Computed values

When Se3TaTl(010) [Pnma] (d_slab = 3.6 Å) is calculated with HSE06, the E_vac − E_CBM is 4.74 eV.